Sc2Nb2Fe2SiGe3 (space group Cm); HISS+SOC (remark: doubtful: it includes the strain energy of another functional's geometry); ScNbFeSi2–ScNbFeGe2 mixing energy (C2/m endmembers as reference): -28.42 meV atom⁻¹
Sc2Nb2Fe2Si3Ge (space group Cm); HISS+SOC (remark: doubtful: it includes the strain energy of another functional's geometry); ScNbFeSi2–ScNbFeGe2 mixing energy (C2/m endmembers as reference): 33.00 meV atom⁻¹
ScNbFeSiGe (space group Cm, No. 8); LDA (remark: doubtful: it includes the strain energy of another functional's geometry); ScNbFeSi2–ScNbFeGe2 mixing energy (C2/m endmembers as reference): 3.557 meV atom⁻¹